Simulation summary

At the BLYP level, tetragonal PtCu2Al in P4/mmm shows a volume per atom of 14.0 Å³ per atom. According to r2SCAN, orthorhombic LaNdIn2O2 in Imma has a volume per atom of 23.3 Å³ per atom. According to HSE06, LaPd2Au in R-3m (remark: doubtful: it includes the strain energy of another functional's geometry) has an E_form of -0.82 eV atom⁻¹. According to rVV10, β-V2O5 has a wavenumber of the lowest-lying optical phonon at the Brillouin zone centre (negative if imaginary) of 88.26 cm^-1. At the r2SCAN+D3(BJ)-ATM level, rhombohedral Na3MoO3F3 in R3 (-4.5% biaxial strain in (0001), no Poisson relaxation) shows a calculated direct band gap of 4.745 eV. At the vdW-DF3-opt2 level, rhombohedral MgCdPd3Si in R3m (under uniaxial strain of +0.8% in the [1-100] direction) shows a density of electronic states g(E) within roughly 0.2 eV on either side of the Fermi level of 0.218 states/eV per atom, a strain energy of 0.426 meV per atom and a uniaxial normal stress (compression negative) of 1.157 GPa. According to PBEsol, tetragonal AuCu2In in P4/mmm (remark: without LO-TO splitting) has a highest phonon wavenumber at q = 0 (without LO–TO splitting) of 192 cm^-1. According to HSE06, Zr2AgAl in P4/mmm (+1% uniaxial strain along [110]) (remark: doubtful: the average over energy may be far from the value at the Fermi level itself, and can even change the other way) has a density of electronic states g(E) within roughly 0.2 eV on either side of the Fermi level of 0.613 states/eV per atom. At the PET-OMat-S (machine-learned potential) level, Hg2TiSe2S2 in Fmm2 shows a volume per atom of 28.4 Å³ per atom. At the MACE-MPA-0 (machine-learned potential) level, orthorhombic CaCd2ZnO4 in Imma shows an E_form of -1.68 eV atom⁻¹. According to mBJ, tetragonal LiCuGa2Se4 in I-42m (uniaxial [100] strain of +1%, laterally clamped) has a calculated direct band gap of 1.190 eV. At the PBEsol level, hexagonal ordered Cd0.5Zn0.5Se in P6_3mc shows a volume per atom of 25.2 Å³ per atom. According to PBEsol, rhombohedral ordered Hf0.5Zr1.5NiGa3 in R3m has a density of electronic states g(E) within roughly 0.4 eV on either side of the Fermi level of 0.793 states/eV per atom, a Voigt–Reuss–Hill shear modulus of 79.33 GPa, a Hill Young's modulus E_H of 200.6 GPa, a maximum zone-centre vibrational frequency of the computational cell of 299.5 cm^-1, a mixing energy relative to Hf2NiGa3 and Zr2NiGa3 in the R-3m structure of 0.526 meV per atom and a Poisson's ratio (Voigt–Reuss–Hill average) of 0.264. At the HSE06 level, orthorhombic ordered In0.75Al0.25As0.5Sb0.5 in Cmm2 (under uniaxial strain of +0.5% in the [010] direction) (remark: without LO-TO splitting) shows a highest phonon wavenumber at q = 0 (without LO–TO splitting) of 311 cm^-1. At the vdW-DF3-opt1 level, orthorhombic SrCu2O3 in Cmmm shows a density of electronic states g(E) within roughly 0.2 eV on either side of the Fermi level of 0.311 states/eV per atom. According to HSE06, rhombohedral BiAlF6 in R-3 has a calculated direct band gap of 7.174 eV.